DFT results

AlCl₃ on the (100) surface of rhodium / r2SCAN+rVV10//rev-vdW-DF2 (remark: the same calculation in rev-vdW-DF2 missed its lab check on binding energies) / harmonic free energy of adsorption at 10 Pa and 200 °C -1.58 eV / harmonic free energy of adsorption at 10 Pa and 300 °C -1.33 eV / harmonic free energy of adsorption at 10 Pa and 400 °C -1.08 eV
Al(CH3CH(CH2)CH3)3 adsorbed on Al/Cu-terminated θ-CuAl2(101) / optB88-vdW//rev-vdW-DF2 (remark: the same calculation in rev-vdW-DF2 missed its lab check on binding energies; some starts fell apart, so it may be short-lived) / harmonic free energy of adsorption at 10 Pa and 200 °C 0.06 eV / harmonic free energy of adsorption at 10 Pa and 300 °C 0.34 eV / harmonic free energy of adsorption at 10 Pa and 400 °C 0.62 eV
Al(Me-amd)(C2H5)2 adsorbed on Al/Cu-terminated η2-CuAl(001) (axes b < c < a), Me-amd: N,N'-dimethylacetamidinate / optB88-vdW//rev-vdW-DF2 (remark: the same calculation in rev-vdW-DF2 missed its lab check on binding energies) / harmonic free energy of adsorption at 10 Pa and 200 °C -0.35 eV / harmonic free energy of adsorption at 10 Pa and 300 °C 0.02 eV / harmonic free energy of adsorption at 10 Pa and 400 °C 0.38 eV
CH3CH(CH3)NCHCHNC(CH2)CH3 adsorbed on Al-terminated NiAl(100) / rev-vdW-DF2 (remark: this method missed its lab check on binding energies) / harmonic free energy of adsorption at 10 Pa and 200 °C -3.36 eV / harmonic free energy of adsorption at 10 Pa and 300 °C -3.01 eV / harmonic free energy of adsorption at 10 Pa and 400 °C -2.66 eV
Al(CH₃)₂F adsorbed on the Al/Ru termination of RuAl(110) / rev-vdW-DF2 (remark: this method missed its lab check on binding energies; some starts fell apart, so it may be short-lived) / harmonic free energy of adsorption at 10 Pa and 200 °C -0.43 eV / harmonic free energy of adsorption at 10 Pa and 300 °C -0.15 eV / harmonic free energy of adsorption at 10 Pa and 400 °C 0.12 eV
SiCl4 adsorbed on Si-terminated ZrSi2(021) (axes c < a < b) / optB88-vdW//rev-vdW-DF2 (remark: the same calculation in rev-vdW-DF2 missed its lab check on binding energies) / harmonic free energy of adsorption at 10 Pa and 200 °C 0.70 eV / harmonic free energy of adsorption at 10 Pa and 300 °C 0.93 eV / harmonic free energy of adsorption at 10 Pa and 400 °C 1.15 eV